Crystal, System, Functional, Remark, "Binding energy of the defect to the domain wall, positive for attraction [eV]", Absolute energy difference between the two domains [eV]
F_O substitutional defect at the 180° DW on (100) in tetragonal PbTiO₃, "a, b lattice-matched to SrTiO₃, defect charge +1 e, position (0, 0.5, 0.5) in fractions of the non-polar parent unit cell, 1 defect/65 Å² of domain wall", r2SCAN on r2SCAN+rVV10 geometries, "not checked against measurements; uncorrected for its images' field, which can attract the wall", 0.088, 0.000
Fe in place of Ti paired with a vacancy of O at the head-to-tail 90° domain wall on (101) in tetragonal PbTiO3, "charge +1, defect at (0.5, 0.5, 0.5) and (0.5, 0.5, 0) of the non-polar parent's cell, one defect per 89 Å² of wall", HSE06 on r2SCAN+rVV10 geometries, "not checked against measurements; the periodic cell distorts the wall's potential step; uncorrected for its images' field, which can attract the wall", 0.295, 0.173
Sn_Ti at the 90° head-to-tail (101) DW in tetragonal PbTiO₃, "q = 0, defect at (x, y, z) = (0.5, 0.5, 0.5) in the nonpolar parent cell, 1 defect/89 Å² of DW", PBEsol on r2SCAN+rVV10 geometries, not checked against measurements, 0.130, 0.000
Mg_Al–Hf_Al complex at a (112̄0)-oriented 180° domain wall in wurtzite-phase AlN, "armchair inversion domain boundary, charge state 0, defect pair at (0.333, 0.667, 0) and (-0.667, -0.333, 0) in the nonpolar parent cell, wall area 107 Å² per pair", r2SCAN+rVV10, not checked against measurements, -0.010, 0.000